Task: estimate the G0W0@ωB97X-D3(BJ)//ωB97X-D3(BJ) result for gaseous ZnEtCl (name: chloro(ethyl)zinc) (remark: not checked against measurements).
Answer: binding energy of occupied level 8, counted from the highest, with levels of like energy grouped 17.6 eV, binding energy of occupied level 9, counted from the highest, with levels of like energy grouped 17.7 eV, binding energy of occupied level 10, counted from the highest, with levels of like energy grouped 20.5 eV, binding energy of occupied level 11, counted from the highest, with levels of like energy grouped 24.1 eV and binding energy of occupied level 12, counted from the highest, with levels of like energy grouped 24.2 eV